Simulation summary

crystal	symmetry	system	functional	remark	step dipole moment per period (positive if it lowers the work function) [D]
ruthenium aluminide	Pm3̄m	[001] step on the (110) surface, stepped (320) surface, terraces 10.5 Å across, non-reconstructed one-layer step, edge termination of second-lowest PBEsol formation energy with chemical potentials halfway between their limits, most undercoordinated atom Ru (8 neighbors), depleted in Al by 0.5 atoms per repeat length relative to bulk and terraces	DFT (PBEsol)	such dipoles came out smaller than the few measured ones	0.147